DFT results

crystal  space group  system  method  volume [Å³/atom]
orthorhombic Cs₂Te₃  Cmc2₁, no. 36  +2% [100] uniaxial strain  PBEsol  43